Calculated properties

When Mg2LiNi in P4/mmm (on the lattice of Mg2PdNi) is calculated with HSE06, the computed band gap is 0.00 eV.

When ordered Sn0.75Ge0.25S2 in P1, no. 1 is calculated with r2SCAN, the computed band gap is 1.93 eV.

When Ba3S2Se4Sr3 in C2, no. 5 is calculated with HSE06, the computed band gap is 2.96 eV.

We ran M06-SX on La2MgO6V in R-3, no. 148 and found that its computed band gap is 3.49 eV.

When GaAl3N2Sb2 in P3m1 is calculated with LDA, the computed band gap is 0.00 eV.

We ran HSE06 on CuMgP in F-43m, no. 216 and found that its computed band gap is 1.60 eV.

We ran LDA on Ag2HgSe4Si in Pmn2_1, no. 31 and found that its computed band gap is 0.00 eV.

We ran HSE06 on In3Na3S5Se in P31m, no. 157 (at 2 GPa) and found that its computed band gap is 2.91 eV.